Simulation summary

trigonal Ge₂SbGaTe₅ (space group P3m1), -0.5% isotropic strain within the (0001) plane | rev-vdW-DF2 | density of states within about 0.2 eV of the Fermi level 0.318 states/eV per atom | energy relative to the unstrained cell 0.384 meV/atom | mean in-plane stress, positive in tension -0.338 GPa
monoclinic Bi₂Sn₂Ni₃ (space group Cm), uniaxially strained by -2% along [100] | GGA-PBE | density of states within about 0.2 eV of the Fermi level 0.508 states/eV per atom | energy relative to the unstrained cell 2.733 meV/atom | uniaxial stress, positive in tension -2.100 GPa
orthorhombic Al₄WTa (space group Cmmm), lattice parameters set to TaWSi₄ values | GGA-PBEsol | density of states within about 0.2 eV of the Fermi level 0.873 states/eV per atom
cubic RuAl₃Sc₄ (space group Im3̄m) | r²SCAN | density of states within about 0.2 eV of the Fermi level 0.564 states/eV per atom | shear modulus (Hill average) 62.00 GPa | Young's modulus (Hill average) 154.1 GPa | elastic constant C11 138.7 GPa | elastic constant C12 80.26 GPa | elastic constant C44 102.0 GPa
cubic VTiBe₄ (space group F4̄3m), +2.4% isotropic strain within the (110) plane | GGA-PBEsol | density of states within about 0.2 eV of the Fermi level 0.728 states/eV per atom | spin polarisation near the Fermi level -45.40 % | largest spin moment on one atom 1.382 μB | mean in-plane stress, positive in tension 7.054 GPa
orthorhombic In₃Cu₃Sb₂ (space group Pmm2) | GGA-PBE | density of states within about 0.2 eV of the Fermi level 0.394 states/eV per atom
rhombohedral Cu₄Pt (space group R3̄m) | DFT-LDA | density of states within about 0.2 eV of the Fermi level 0.339 states/eV per atom
hexagonal Ti₂LaCsS₆ (space group P6̄m2), at 4.5 gigapascals | DFT-LDA | density of states within about 0.2 eV of the Fermi level 0.294 states/eV per atom